Simulation summary

Formula	Space group	Method	Remark	Enthalpy of formation [eV atom⁻¹]
BaCuSbSe3	P21/m	PBEsol	-	-0.84
BaPt₂	Fd-3m, No. 227	HSE06	doubtful: it includes the strain energy of another functional's geometry	-0.88
FeCo₄Pd	P3m1, No. 156	AM05	doubtful: it includes the strain energy of another functional's geometry	0.12
kesterite copper cadmium germanium sulfide	-	PBEsol	-	-0.44
V₂NiPt₂Pd	Pmm2, No. 25	PBEsol	-	-0.45
ordered Cd₀.₇₅Zn₀.₂₅S₀.₅Te₀.₅	R3m, No. 160	r2SCAN	-	-0.67
ordered InP₀.₅As₀.₂₅Sb₀.₂₅	P-4m2, No. 115	LDA	-	-0.16
ZrTiZn	P4/nmm	r2SCAN	-	-0.18
ordered ZnZr₀.₅Ti₀.₅N₂	P2/m, No. 10	PET-MAD-S 1.6 (machine-learned potential)	-	-1.03
VWRhAg	Pmmm, No. 47	LDA	-	0.17
CdPb₂SSe₂	Cmc2₁, No. 36	PET-MAD-S 1.6 (machine-learned potential)	-	-0.68
Pb4ZnS2Te3	R3m	HSE06	-	-0.37
Fe₂GaC	C2/m, No. 12	HSE06	not the ground state	0.40
ordered Sn₀.₂₅Ge₀.₇₅O	P1, No. 1	r2SCAN+rVV10	-	-1.30
Cu2CoI4	I-42m	r2SCAN	-	-0.39
GaScIn2N4	Cmmm	WC	-	-0.58
La2Lu3ZrGa4	C222	OFR2	doubtful: it includes the strain energy of another functional's geometry	-0.47
CoNiZn2	P4/mmm	r2SCAN+rVV10	-	-0.13
ordered SnS₀.₆Te₀.₄	C2/m, No. 12	SevenNet-l3i5 (machine-learned potential)	-	-0.35
Ta₂TiMo₉	Immm, No. 71	HSE06	-	-0.11
MnFe₂Pt	R-3m, No. 166	PBEsol	not the ground state	0.16
L10 TaIr	-	PET-MAD-S 1.6 (machine-learned potential)	-	-0.63
Zr₂Pt₂GaSb	I-42d, No. 122	AM05	doubtful: it includes the strain energy of another functional's geometry	-0.96
TiMoGe	Pmmn, No. 59	PBEsol	-	-0.49